With r2SCAN meta-GGA, we obtain for the Bi_Pd defect (4-fold site) in Co3CuPd2Se8 (R3m) (site fraction 1/4) a lattice constant a of 7.202 Å, a lattice constant c of 18.30 Å, a mean distance from the doped site to its 4 nearest neighbours of 2.706 Å and a change in volume per atom of 5.430 %. Calculations on hcp Sn (P63/mmc) with DFT (PBEsol) yield a lattice constant a of 3.372 Å, a lattice constant c of 5.332 Å, a density of 7.508 g/cm³, a mean distance to the nearest neighbour of 3.301 Å and a shortest distance between two atoms of 3.301 Å. When Sn (β (white, body-centred tetragonal), I41/amd) is measured, the density is 7.29 g/cm³. With r2SCAN meta-GGA, we obtain for LaNi2O4 (I41/a) a lattice constant a of 5.794 Å and a lattice constant c of 9.688 Å. Calculations on the Se_As defect (site 3 of 3) in As5PSc6 (C2/m) (site fraction 1/20) with r2SCAN meta-GGA yield a lattice constant a of 6.676 Å, a lattice constant b of 11.56 Å, a lattice constant c of 6.671 Å, a mean distance from the doped site to its 6 nearest neighbours of 2.781 Å and a change in volume per atom of 0.025 %.